| Compound | Space group | Theory | Remark | Result |
|---|---|---|---|---|
| CaRuF6 | C2/m | r2SCAN+rVV10 | - | 300 K effective density of valence-band states N_V 2.4e+21 cm^-3; spacing between the uppermost valence band and the next one of like spin 0.71 eV |
| BaCaAu4In2 | R-3m | DFT (r2SCAN) | - | atomic volume 25.0 Å^3/atom |
| KMn(CN)3 | P2_1/c | DFT (r2SCAN) | - | electron effective mass for density of states calculations 2.0 m0; effective DOS N_c (T = 300 K) 7.1e+19 cm^-3; energy offset of the next same-spin conduction band 0.00 eV; energy separation to the opposite-spin conduction band minimum 2.25 eV; hole effective mass m_p* 2.0 m0; DOS effective mass m*_DOS (holes) 1.2 m0 |
| Gd(CO3)F | P-62m | DFT (r2SCAN) | - | gadolinium site moment 6.87 μB |
| BaP5 | P2_1/m | r2SCAN+rVV10 | - | atomic volume 24.2 Å^3/atom |
| Zn2InAsO6 | C2/c | DFT (r2SCAN) | - | Bader partial charge averaged over Zn sites 1.35 e; Bader partial charge averaged over In sites 1.96 e; Bader partial charge averaged over As sites 2.84 e; Bader partial charge averaged over O sites -1.25 e |
| Sr2NiIn2 | C2/m | DFT (r2SCAN) | metallic, and in good metals electrons carry most of the heat | bulk/shear modulus ratio 2.23; speed of longitudinal sound waves 3.38 km/s; transverse acoustic velocity 1.79 km/s; mean sound velocity v_m 2.00 km/s; Debye temperature 194 K; minimal lattice thermal conductivity (k_min) 0.41 W m⁻¹ K⁻¹ |
| Sc5Ge2As | I4/mcm | DFT (r2SCAN) | - | orbital-resolved DOS at E_F for Sc 3d (eV⁻¹ per Sc atom) 1.00; orbital-resolved DOS at E_F for Ge 4s (eV⁻¹ per Ge atom) 0.007; orbital-resolved DOS at E_F for Ge 4p (eV⁻¹ per Ge atom) 0.17; orbital-resolved DOS at E_F for As 4s (eV⁻¹ per As atom) 0.006; orbital-resolved DOS at E_F for As 4p (eV⁻¹ per As atom) 0.044 |